Simulation summary

According to r2SCAN, Ga2Sn3 (space group R-3c) has an electronic DOS at the Fermi energy of 0.54 per eV per atom. At the r2SCAN level, BaSrAuGa (space group Amm2) shows a R at λ = 450 nm of 41 %, a R at λ = 550 nm of 45 %, a R at λ = 633 nm of 49 % and a R at λ = 650 nm of 51 %. According to r²SCAN+rVV10, KP (space group P2_12_12_1) has a ΔE_f of -0.56 eV per atom. According to r2SCAN, Ta2Ru5Rh (space group Pbam) has an average partial charge on tantalum by Bader partitioning of 1.46 e, an average partial charge on ruthenium by Bader partitioning of -0.45 e and an average partial charge on rhodium by Bader partitioning of -0.65 e. According to r2SCAN, Gd3ZnO (space group Pm-3m) has an average QTAIM atomic volume of Gd of 21.4 Å3, an average QTAIM atomic volume of Zn of 33.1 Å3 and an average QTAIM atomic volume of O of 11.7 Å3. According to r2SCAN, Cs2IrF7 (space group C2/c) has an energy above the convex hull of 23 meV per atom, a crystal binding energy relative to isolated atoms of 3.74 eV per atom, a ρ of 5.36 g cm⁻³ and a formation energy with SOC of -2.299 eV per atom. At the HSE06 level, InAlTe3 (space group P2_1/c) shows a calculated direct gap E_g^dir of 1.36 eV, a calculated E_g^SOC of 1.14 eV and a calculated lowest direct bandgap including spin-orbit interaction of 1.14 eV. According to r2SCAN, Hf3NiAl3Ge2 (space group P-62m) has an imaginary part of the interband dielectric function at 0.5 eV of 46, an imaginary part of the interband dielectric function at 0.75 eV of 36, an imaginary part of the interband dielectric function at 1 eV of 31, an imaginary part of the interband dielectric function at 1.25 eV of 28, an imaginary part of the interband dielectric function at 1.5 eV of 25 and an imaginary part of the interband dielectric function at 2 eV of 24.